crystal & space group & case & theory & remark & result & measured \\
\hline
CsNO$_2$ & P3$_1$21, No. 152 & Ge$_{N}$ defect, 16.7% Ge doping & r2SCAN meta-GGA & - & lattice constant c 7.932 Å; mean distance from the doped site to its 2 nearest neighbours 1.702 Å; change in volume per atom 5.424 % & - \\
AgNCO & R-3, No. 148 & - & HSE06 hybrid DFT & - & lattice constant c 5.762 Å & a = 15.427, c = 5.726 Å (trigonal, single crystal, X-ray diffraction) \\
CuIn & P63/mmc & Ge substituting for In, 1 in 12 & r2SCAN meta-GGA & doubtful: the cells may differ in a second way, such as a distortion that only some of them made, so their differences needn't come from the stated change & lattice constant c 4.134 Å; change in volume per atom -1.774 % & - \\
TaAs & I41md & Nb substituting for As, 1 in 18 & r2SCAN meta-GGA & - & lattice constant c 11.55 Å; mean distance from the doped site to its 6 nearest neighbours 2.692 Å; change in volume per atom 0.640 % & - \\
Au$_3$LiNa$_2$C$_6$ & R32, No. 155 & - & GGA-PBEsol & doubtful & lattice constant c 15.48 Å & - \\
Sc4PtPd2Zn & C2/m & - & r2SCAN meta-GGA & - & lattice constant c 8.104 Å; density 7.541 g/cm³; mean distance to the nearest neighbour 2.825 Å; mean distance from Pt to its 8 nearest neighbours 2.834 Å & - \\
SnPb$_2$STe$_2$ & P3m1, No. 156 & Se$_{Te}$ defect (next to 6 Pb), substitution level 1/8 & r2SCAN meta-GGA & doubtful: the cells may differ in a second way, such as a distortion that only some of them made, so their differences needn't come from the stated change & lattice constant c 10.89 Å; change in volume per atom -1.755 % & - \\
InGaAs2 & R-3m & Tl substituting for Ga, 1 in 7 & GGA-PBEsol & doubtful & lattice constant c 18.89 Å & - \\
Pb$_2$CsF$_5$ & I4/mmm, No. 139 & S$_{F}$ defect (4-fold site), substitution level 1/20 & r2SCAN meta-GGA & - & lattice constant c 14.32 Å; mean distance from the doped site to its 2 nearest neighbours 2.629 Å; change in volume per atom 4.337 % & - \\
PbVO3 & P4mm & - & r2SCAN meta-GGA & doubtful & lattice constant c 4.768 Å & a = 3.804, c = 4.677 Å (tetragonal perovskite, neutron powder diffraction) \\
Sb$_2$SSe$_2$ & R3m, No. 160 & Cl$_{S}$ defect, substitution level 1/7 & r2SCAN+D3(BJ) & doubtful & lattice constant c 28.78 Å; mean distance from the doped site to its 3 nearest neighbours 3.014 Å; change in volume per atom 3.386 % & - \\
HgScRbF$_6$ & P312, No. 149 & - & HSE06 hybrid DFT & doubtful & lattice constant c 5.830 Å & - \\